Computed values

Crystal  Symmetry  Theory  Result
monoclinic MgNiNpO6  C2/c  HSE06  calculated least direct gap 2.40 eV; calculated band gap with spin-orbit coupling 2.07 eV
monoclinic FO4PV  C2/c  GW (G0W0 from r²SCAN)  calculated least direct gap 2.22 eV; calculated band gap with spin-orbit coupling 2.22 eV; distance between the two spins' valence tops 1.79 eV; distance between the two spins' conduction bottoms 0.69 eV; quasiparticle weight at valence top 0.66; quasiparticle weight at conduction bottom 0.67
orthorhombic InLaTe2  Amm2  HSE06  calculated least direct gap 0.66 eV; calculated band gap with spin-orbit coupling 0.44 eV; calculated least direct gap with spin-orbit coupling 0.63 eV
Na3Bi2InS6  C2/m  HSE06  calculated least direct gap 2.67 eV; calculated band gap with spin-orbit coupling 1.88 eV; calculated least direct gap with spin-orbit coupling 2.13 eV